Calculated properties

Within PBEsol, antipolar orthorhombic Pbca ZrO₂ with an uncompensated oxygen-vacancy concentration of 3.12% of O sites (Zr₃₂O₆₂ supercell in its lowest-energy orientation, clamped to the -2% biaxially strained (111) plane of the polar phase) (remark: not checked against measurements) is found to have an energy relative to the polar orthorhombic Pca2_1 film of -21.4 meV per formula unit.

Within HSE06 on r2SCAN geometries, a Ga atom (neighbours O at 1.81, 1.84 and 1.92 Å; H at 1.57 Å; nearest metal Zn at 3.03 Å; 1.57 Å from the defect) at an O vacancy with one H 2.4 Å away (charge 0; as H on metal; the missing O was bonded to 1 In and 2 Ga; the metals nearest to the vacant site are In at 1.8 Å, In at 2.4 Å, Ga at 2.6 Å, Zn at 3.0 Å and Ga at 3.5 Å) in amorphous phase of In-Ga-Zn-O with 2:1:1 cation stoichiometry (remark: not checked against measurements; a learned potential made the glass; this method's Ga and In couplings were 30 to 70% too small in two measured radicals; the isotropic part lacks core polarization; this form is never the stable one in HSE06) is found to have an isotropic hyperfine coupling a_iso of gallium-69 of 31.8 MHz, a smallest-magnitude ⁶⁹Ga A-tensor principal value of 27.5 MHz, a ⁶⁹Ga hyperfine tensor eigenvalue of second-largest magnitude of 28.1 MHz and a ⁶⁹Ga hyperfine principal value (largest in magnitude) of 39.9 MHz.

Mg 2-atom cluster supported on TiN(111) with a complete NH layer occupying the next layer of N sites (no chemical reaction with the support) was studied in PBEsol (remark: the same calculation in r2SCAN+rVV10 missed its lab check; an idealized termination), where its energy of the non-flat (heaped or upright) geometry referenced to the flat-lying geometry equals 1.21 eV.

A substitutional fluorine impurity at the oxygen site (F_O) in ZrHfO₄ in No. 7 (O site, CN = 1 Hf + 2 Zr, ⟨d⟩ = 2.11 Å, M = 1 μB (q = 0) and 0 μB (q = -1)) was studied in HSE06 (remark: a lower electronic state was found; the host also self-traps holes; such values missed their lab check), where its emission bandwidth at 0 K for hole capture by a center of charge -1 equals 0.49 eV.

The band of the scissor of CH2 bonded to C and Ru (one mode per cell) at the reacting site after the step Ru(dmbd)(CO)3 → Ru(dmbd)(CO)2* + CO (dmbd = 2,3-dimethylbutadiene) on OH-terminated α-Al₂O₃(0001) with 15.3 bridging OH nm⁻² (1.4 nm² surface cell) was studied in r2SCAN+rVV10 (remark: not checked against measurements; the product may have lower forms), where its IR intensity per cell from the dynamic dipole normal to the surface equals 2.6 km/mol.

Within ωB97M-V/SMD//B3LYP-D4 with 12 explicit outer waters, the aqueous equilibrium [Ce(H2O)8]³⁺ + C6H15NO3 ⇌ [Ce(C6H15NO3)(H2O)5]³⁺ + 3 H2O (ligand, in any protonation state: triethanolamine) (remark: this method missed its lab check; the method's mean absolute error on like measurements is 2.5 log units) is found to have a log10 of the association constant at 25 °C of 6.5 and a ΔG°_rxn(25 °C) of -37.0 kJ mol⁻¹.

An ordered monolayer of the carboxylic acid C7H5F9O2 (R-COOH → RCOO* + ½ H2, R = 1H,1H,2H,2H-perfluorohexyl) on bare Rh(111) (3.22 molecules per nm², 2 per cell) was studied in r2SCAN+rVV10 on rev-vdW-DF2 geometries (remark: this kind of calculation missed its lab check; such changes were mostly too negative), where its work function change upon coating equals 0.60 eV.

An As atom (bonded to 1 Si at 2.34 Å, 1 Ga at 2.54 Å and 1 In at 2.73 Å; bonded to the added Si; 0.6 Å into the In0.5Ga0.5As from the interface) at a Ga dangling bond (backed by three As) with Si in place of the Ga (charge +2; 1.4 Å into the In0.5Ga0.5As from the interface) in a stack of Al₂O₃ on (110) In₀.₅Ga₀.₅As was studied in r2SCAN ΔSCF on HSE06 geometries (remark: atoms' shifts narrowly missed their lab check; one small model of the interface; the alloy is an ordered stand-in), where its ΔE_B(As 3d) relative to the same atom in the defect-free system equals 1.01 eV.